When CaAs2O6 in P-31m is calculated with r²SCAN, the shear modulus of elasticity is 73 GPa and the Young's modulus of elasticity is 184 GPa.

We ran r²SCAN+rVV10 on RuAs4 in C2/c and found that its shear modulus of elasticity is 78 GPa and its Young's modulus of elasticity is 193 GPa.

We ran r²SCAN on tetragonal BeB<sub>2</sub>CN<sub>4</sub> in I-4 and found that its shear modulus of elasticity is 359 GPa and its Young's modulus of elasticity is 811 GPa.

We ran r²SCAN+rVV10 on CsAcS2 in R-3m and found that its shear modulus of elasticity is 21 GPa and its Young's modulus of elasticity is 53 GPa.